DFT results

With HSE, we obtain for Sr$_2$PdCuAs$_4$(010) surface (Amm2, #38) (film thickness 11.0 Å) (remark: doubtful) a density of electronic states g(E) within roughly 0.2 eV on either side of the Fermi level of 0.415 states/eV per atom.